dried a-SiO₂ with strained, exposed Si sites and 1.4 free OH/nm², reaction MoCl5 → MoCl4* + Cl* at a full inhibitor layer of aniline (bound by aniline → C6H6N* + H*; 1.4 per nm²), less one molecule per cell,, 1.45 nm² cell, gas at 10 Pa | transition-state theory on rev-vdW-DF2//r²SCAN+rVV10 (remark: not checked against measurements; one patch of a glass that a learned potential made; the product can fall back, so it assumes a further step that takes 1 s; the slab has a lower form; with estimated vibrations) | log10 of the site-normalized net reaction rate in s⁻¹ at 250 °C, with competing channels neglected 2.3 | log10 of the site-normalized net reaction rate in s⁻¹ at 400 °C, with competing channels neglected -1.2 | log10 of the site-normalized net reaction rate in s⁻¹ at 550 °C, with competing channels neglected -3.4
polar orthorhombic (Pca21) ZrO2 with Sr on 3.12% of the cation sites and compensating vacancies on 1.56% of the O sites, (111) film at -1% biaxial strain, one quasi-random Zr31SrO63 cell | DFT-r2SCAN (remark: not checked against measurements) | mean static relative permittivity at constant strain 25.3 | ε_zz^S (static, z along the film normal) 26.5 | one third of the trace of the optical dielectric tensor 4.97 | static relative permittivity ε_r along the long axis a at constant strain 21.6 | low-frequency dielectric constant along [010], clamped cell 26.3 | static dielectric constant parallel to the polarization axis c at constant strain 27.9